First-principles data

- reaction of Mo(OH)$_2$Cl$_2$ with H$_2$O to form Mo(OH)$_3$Cl and HCl in the gas phase: CCSD(T)//ωB97X-D3(BJ) (remark: the same calculation in ωB97M-V missed its lab check on activation energies; the saddle lies below the separated products; its basis overbinds saddles with such heavy atoms, so the barrier is probably too low) enthalpy of activation at 298 K (triplet pathway, from separated reactants) -11.9 kJ/mol
- the gas-phase abstraction MoBr4 + SiCl3 → MoBr3 + SiBrCl3: ωB97M-V//ωB97X-D3(BJ) (remark: this method missed its lab check on activation energies) ΔH‡ for the quartet channel at T = 298 K referenced to the isolated reactants -34.8 kJ/mol
- the gas-phase insertion W(CH3)6 + SiCl2 → W(SiCl2CH3)(CH3)5: PBE0-D3(BJ)//ωB97X-D3(BJ) (ωB97X-V for some structures) (remark: the same calculation in ωB97M-V missed its lab check on activation energies) 298 K activation enthalpy for the singlet channel measured from the separated-reactant asymptote -15.4 kJ/mol
- reaction of WF$_6$ with CH$_3$SH to form W(CH$_3$S)F$_5$ and HF in the gas phase: CCSD(T)//ωB97X-D3(BJ) (remark: the same calculation in ωB97M-V missed its lab check on activation energies; its basis overbinds saddles with such heavy atoms, so the barrier is probably too low) 298 K activation enthalpy for the singlet channel measured from the separated-reactant asymptote 92.8 kJ/mol